Calculations on the neutral point defect v_S (site 3 of 4) in hexagonal MoW₂TaS₈ in P-6m2, no. 187 (36-atom simulation cell) with DFT (LDA) yield a DOS near EF (about ±0.4 eV) of 0.192 states/eV per atom. Calculations on cubic Cu₃Co in Pm-3m, no. 221 with TPSS (remark: doubtful) yield a DOS near EF (about ±0.4 eV) of 0.762 states/eV per atom and a spin polarization near the Fermi level of -62.45 %.